Computed values

crystal & symmetry & system & method & remark & result \\
\hline
Si (silicon) & - & substitutional Pt paired with substitutional As (PtSi–AsSi), in its lowest form at each charge & HSE06 & - & change in defect formation energy at -1.5% volumetric strain under hydrostatic deformation, charge state 0 3 meV; change in defect formation energy at +1.5% volumetric strain under hydrostatic deformation, charge state 0 -4 meV; ΔE$_{f}$ at -2% biaxial strain in the (001) plane, lowest-energy defect orientation, q = 0 -149 meV; ΔE$_{f}$ at +2% biaxial strain in the (001) plane, lowest-energy defect orientation, q = 0 -169 meV; formation energy at -1% strain under [110] uniaxial stress relative to the unstrained crystal, charge state 0, energetically most favourable orientation -98 meV; formation energy at +1% strain under [110] uniaxial stress relative to the unstrained crystal, charge state 0, energetically most favourable orientation -63 meV \\
Ti(CH3)Cp adsorbed on Si/Ti-terminated Ti5Si3(0001) & - & - & optB88-vdW//rev-vdW-DF2 & the same calculation in rev-vdW-DF2 missed its lab check; the program warned about an electronic state & reaction energy of formation from solid titanium, gaseous CH$_{4}$ and gaseous H$_{2}$ 3.32 eV \\
capacitor stack at 0 V (film: wurtzite AlN (0001), both electrodes: Ru (0001)) & - & 8 cation planes thick, hcp Ru strained to fit the film, abrupt single-domain model, with 1/3 N removed for each outermost cation at its top interface & RPBE on r2SCAN+rVV10 geometries & not checked against measurements & areal energy difference ΔE/A (polarised up minus polarised down) 0.42 J m-2 \\
ZrSiO4 & I41/amd & Al on Si's site, net spin 1 μB at charge 0 and 0 μB at charge -1 & r2SCAN & the same atoms are lower as another defect; this method missed its lab check & trap level E$_{t}$ − E$_{v}$ (0/-) 0.11 eV; trap depth E$_{c}$ − E$_{t}$ (0/-) 5.13 eV \\
silicon-rich hydrogenated amorphous silicon nitride (SiN:H) with 13% H (modelled as Si52N56H16) & - & reaction Si-N + HCl → Si-Cl + H-N of one molecule with one Si-N bond, at one 1.76 Å bond picked for a low transition state, with the attacked Si bonded to 3 N and 1 Si, and the leaving N to 3 Si at angles of 106° and 117° to the bond & rev-vdW-DF2 on r2SCAN+rVV10 geometries & barely checked against measurements; the glass is a bond-switching model; probably about 0.2 eV too low, to judge by coupled cluster on molecules; the highest of 2 saddles; the attacked bond doesn't fully break & reaction barrier measured from the free molecule and the empty glass -0.12 eV; E$_{TS}$ − E(lowest state of the molecule beside the bond) 0.27 eV \\
baddeleyite (zirconia) & - & Zr-site Mg paired with Zr-site Ge (MgZr–GeZr), charge -2, atom: O with 1 Ge at 1.83 Å, 1 Mg at 2.12 Å and 1 Zr at 2.12 Å, 1.8 Å from the defect & HSE06 ΔSCF on r2SCAN geometries & such values missed their lab check & O 1s BE shift referenced to the same crystallographic site in the pristine host -0.44 eV; O 1s core-level shift with respect to the site-averaged pristine bulk value -0.69 eV \\
reaction ZrF* + H* → Zr* + HF* on Si-terminated ZrSi2(021) (axes c < a < b) & - & - & r2SCAN+rVV10//rev-vdW-DF2 & this method puts whole depositions too far uphill & reaction energy for separately adsorbed reactants and products 2.62 eV \\
α-quartz SiO$_{2}$(0001) surface with 9.7 F atoms/nm² & - & etch step (*O)2SiF2 + HF(g) + NH3(g) → (*O)SiF3 + *OH + NH3(g) (HF breaking the Si-O back bond, with NH3 as the proton's relay), 1.44 nm² cell & transition-state theory on HSE06-D3(BJ)//r2SCAN+rVV10 & r2SCAN+rVV10 missed its lab check on barriers; a barrierless path may exist; a higher saddle may lie on the way; the products lie above the transition state; the saddle covers only a later part of the step & log₁₀ k at 25 °C (barrier crossing from the start of the path, k in s⁻¹) 10.7; log₁₀ k at 250 °C (barrier crossing from the start of the path, k in s⁻¹) 11.6; log₁₀ k at 600 °C (barrier crossing from the start of the path, k in s⁻¹) 12.1 \\
BN (boron nitride) & F$\bar{4}$3m, no. 216 & B antisite on the N site (BN), net spin 1 μB at charge +1 and 2 μB at charge 0 & r2SCAN + one-dimensional multiphonon theory with HSE06 coupling & the spin is unsure; from an extrapolated curve; other routes probably dominate; such values missed their lab check badly, and real capture can be far faster & electron-capture cross section of the +1 charge state at room temperature, direct multiphonon process 1.6e-23 cm² \\
a single H adatom on Fe(100) & - & - & RPBE & - & nearest-neighbour distance to Fe at the preferred adsorption site 1.72 Å; z$_{ad}$ − z$_{top}$(clean) at the lowest-energy site 1.23 Å; atoms-in-molecules (AIM) charge at the lowest-energy site -0.41 e; magnitude of the adatom's Hirshfeld magnetic moment (spin only) at the lowest-energy site 0.00 μ_B \\
alpha-tin monoxide & P4/nmm, no. 129 & O-site vacancy paired with O-site N (VO–NO), charge -1 & r2SCAN & such values missed their lab check, which had only other elements & initial-state Sn 3d BE shift vs. the perfect crystal (avg. of 2 atoms, 1.7 Å from defect center) -0.34 eV; initial-state Sn 3d BE shift vs. the perfect crystal (avg. of 2 atoms, 3.1 Å from defect center) -0.23 eV; initial-state Sn 3d BE shift vs. the perfect crystal (avg. of 2 atoms, 3.2 Å from defect center) -0.36 eV \\
the reaction Al(Me-amd)(C2H5)2* → Al(C2H5)2* + Me-amd* on Al/Cu-terminated θ-CuAl2(101) & - & Me-amd: N,N'-dimethylacetamidinate & rev-vdW-DF2 & - & aluminum-nitrogen distance in the activated complex (bond being broken) 2.78 Å; magnitude of the imaginary vibrational wavenumber at the saddle point, slab kept rigid 64 cm-1; total net Bader charge of the adsorbed species in the TS geometry -0.42 e; ΔE$_{ZPE}$‡ for the forward reaction -0.02 eV \\